crystal  space group  system  theory  remark  result
Al6 Ta1 V1  P4/mmm  Zr_Ta center, 1 in 4  MS1  doubtful: it includes the strain energy of another functional's geometry  ΔE_sub -0.5 eV
Cr2 Fe1 Ga1 N1  P4/mmm  neutral Cr_Fe center, 30-atom cell  DFT-r2SCAN  -  net spin magnetic moment per cell 42.59 μB; maximum local spin moment 2.665 μB